- NbZr2Mo3N6 (P3m1): rVV10 (remark: doubtful) largest spin moment on one atom 0.593 μB